DFT results

We ran LDA on Au_Mo in MoO4Sr [No. 15] (1 in every 4 substituted) (remark: doubtful) and found that its computed widest gap near the Fermi level is 1.794 eV. We ran HSE06 on neutral V_S in As2S2Ti7 [No. 44] (relative to the pure elements, supercell of 33 atoms) (remark: doubtful: it includes the strain energy of another functional's geometry) and found that its defect formation energy is 4.72 eV. When the (10-11) surface of Co2Cu3Ni2 [No. 166] (thickness t = 8.5 Å) is calculated with r2SCAN, the work function is 4.60 eV. When neutral V_Zr (site 3 of 3) in ordered Hf0.25Zr0.75Sb0.5As0.5 [No. 156] (32 atoms/cell) is calculated with PBEsol, the density of states within about 0.4 eV of the Fermi level is 0.449 states/eV per atom. When MgPb2S2Se [No. 164] is calculated with LDA, the computed widest gap near the Fermi level is 0.254 eV and the computed gap between filled and empty levels is 0.254 eV. When Ge substituting for Si in Sr2RuRhSi2 [P-4m2] (12.5% Ge) is calculated with PBEsol, the density of states within about 0.4 eV of the Fermi level is 0.529 states/eV per atom. We ran r2SCAN on Ti_Sc (site 2 of 3) in B-type O3Sc2 [No. 12] (1 in every 18 substituted) and found that its lattice constant a is 13.24 Å, its lattice constant b is 3.183 Å, its lattice constant c is 7.973 Å, its mean distance from the doped site to its 6 nearest neighbours is 2.083 Å and its change in volume per atom is -0.509 %. When the (101) surface of Nb4Si3Ta [No. 140] (thickness t = 9.0 Å) is calculated with PBEsol, the density of states within about 0.2 eV of the Fermi level is 0.633 states/eV per atom.